Simulation summary

- monoclinic LaGdCoAlO6 [Pc]: r²SCAN+U calculated energy gap 2.77 eV
- orthorhombic Li3AgO2 [Ibam]: HSE06 calculated energy gap 2.77 eV
- rhombohedral Tb7MnI12 [R-3]: r²SCAN+rVV10 (remark: 4f levels left out) calculated energy gap 0.26 eV
- monoclinic CsNaSn2Se5 [C2]: r²SCAN+rVV10 calculated energy gap 1.07 eV
- rhombohedral Li8PtO6 [R-3]: HSE06 calculated energy gap 4.05 eV
- orthorhombic SrCa2AsN [Pnma], start: r²SCAN: GW (G0W0@r²SCAN) calculated energy gap 1.72 eV
- zinc-blende MgSe: DD-r²SCANH with spin-orbit coupling calculated energy gap 4.52 eV; vs expt.: band gap = 4.05 eV (zinc blende, 300 K)
- monoclinic RbKSn2 [C2/c]: HSE06 calculated energy gap 1.10 eV